First-principles data

formula	space group	theory	remark	highest zone-center phonon [cm-1]
CaLa2P	R-3m, #166	PET-OMat-S (machine-learned potential)	without LO-TO splitting	265
FePd2Cu	P4/mmm, #123	GGA-PBEsol	without LO-TO splitting	256
Pd3Au3Ga2	P-62m, #189	GGA-PBEsol	without LO-TO splitting	209
CaIrSn3	I4mm, #107	GGA-PBEsol	without LO-TO splitting	216